Computed values

At the vdW-DF3-opt2 level, ilmenite-type magnesium metastannate shows a formation energy of -2.3 eV per atom.
At the r2SCAN meta-GGA level, Be2 Pd1 S3 [P-4m2, No. 115] shows a density ρ of 3.85 g/cm³, an energy above the convex hull of competing phases of 12 meV atom⁻¹ and an E_coh of 4.39 eV per atom.